Calculated properties

Calculations on tin substituting for hafnium next to an oxygen vacancy defect in monoclinic HfO2 (P2_1/c, monoclinic) (charge -1, spin 1/2, on the O site with 3 Hf at a mean 2.08 Å, about C1 symmetry, nucleus: Hf with 6 O at 2.03 to 2.19 Å, 3.4 Å from the atom with the most spin) with DD-PBE0 on HSE06 geometries (remark: the isotropic part lacks core polarization) yield an isotropic ¹⁷⁷Hf hyperfine coupling a of 85.2 MHz and an axial ¹⁷⁷Hf hyperfine coupling b (A∥ = a + 2b) of 5.91 MHz.